At the r2SCAN+rVV10 level, a surface O atom (bonded to In, and to Ti of the adsorbate; 0.7 Å above the adsorbate-free surface's top heavy atom) beside the adsorbed product of the step O-H* + Ti(NMe2)4 → O-Ti(NMe2)3* + HNMe2 on hydroxylated (111)-oriented slab of bixbyite In2O3 with 3.4 bridged OH groups per nm² (surface coverage 0.56 nm⁻²) (remark: the product may have lower forms) shows an oxygen–indium bond length of 2.16 Å and a r(O_surf–Ti_ads) of 1.71 Å.